Simulation summary

L10 PdZn was studied in DFT-PBEsol, where its enthalpy of formation equals -0.6 eV per atom.
FePO3 (R3m, No. 160) was studied in AM05, where its enthalpy of formation equals -1.3 eV per atom.
Cd2Be2S3Te (P3m1, No. 156) was studied in DFT (LDA), where its enthalpy of formation equals -0.6 eV per atom.
TaNb2N3 (Immm, No. 71) was studied in DFT (r2SCAN), where its enthalpy of formation equals -1.1 eV per atom.
SiGeSeS3 (P1, No. 1) was studied in PET-MAD-S 1.6 (machine-learned potential), where its enthalpy of formation equals -0.6 eV per atom.
Within DFT-PBE, SrMgTi2O6 (P4mm, No. 99) (remark: doubtful: it includes the strain energy of another functional's geometry) is found to have an enthalpy of formation of -2.9 eV per atom.
ScNbO4 (P-4m2) was studied in SevenNet-0+D3(BJ) (machine-learned potential), where its enthalpy of formation equals -3.0 eV per atom.
LaC6 (P63/mmc, No. 194) was studied in PBE+D3(BJ) (remark: doubtful: it includes the strain energy of another functional's geometry), where its enthalpy of formation equals -0.2 eV per atom.
Mg10GaBi (C2, No. 5) was studied in DFT-PBE, where its enthalpy of formation equals 0.0 eV per atom.
PdCuSn8 (C222) was studied in MACE-MPA-0 (machine-learned potential), where its enthalpy of formation equals -0.1 eV per atom.
LuNbSe4 (P-6m2, No. 187) was studied in optB88-vdW, where its enthalpy of formation equals -1.0 eV per atom.
Within optB88-vdW, TiTaGe2Si2 (C2, No. 5) (remark: doubtful: the cell isn't fully relaxed) is found to have an enthalpy of formation of -0.2 eV per atom.
Within optB86b-vdW, PbSnGe2 (P-4m2, No. 115) is found to have an enthalpy of formation of 0.2 eV per atom.
In2AsAlN4 (Pm, No. 6) was studied in DFT (LDA) (remark: doubtful: it includes the strain energy of another functional's geometry), where its enthalpy of formation equals -0.4 eV per atom.
Within SevenNet-0 (machine-learned potential), Ba2BiNbO6 (Amm2) is found to have an enthalpy of formation of -2.4 eV per atom.
Hg4Te3S (Cmmm, No. 65) was studied in DFT-PBE, where its enthalpy of formation equals 0.2 eV per atom.
Within PBE+D3(BJ), V2WMoS8 (Pmm2) is found to have an enthalpy of formation of -1.0 eV per atom.
Within DFT-PBEsol, zinc germanium dinitride (R3m, No. 160) is found to have an enthalpy of formation of -0.1 eV per atom.
Within MACE-MPA-0 (machine-learned potential), Ca2SrPBi (P4/mmm) is found to have an enthalpy of formation of -0.9 eV per atom.
Pd4GeSi3 (R3, No. 146) was studied in MACE-MPA-0 (machine-learned potential), where its enthalpy of formation equals -0.4 eV per atom.
LaMnSO6 (C2/c, No. 15) was studied in PBE+U, where its enthalpy of formation equals -2.3 eV per atom.
Within DFT (r2SCAN), Hf2ZrTiO8 (P1, No. 1) (remark: doubtful: it includes the strain energy of another functional's geometry) is found to have an enthalpy of formation of -3.7 eV per atom.
Within vdW-DF-C09, Au2Ag3In5Sn2 (Cm, No. 8) (remark: doubtful: it includes the strain energy of another functional's geometry) is found to have an enthalpy of formation of 0.0 eV per atom.
Within DFT-PBE, DyV2B2 (Fddd, No. 70) is found to have an enthalpy of formation of -0.1 eV per atom.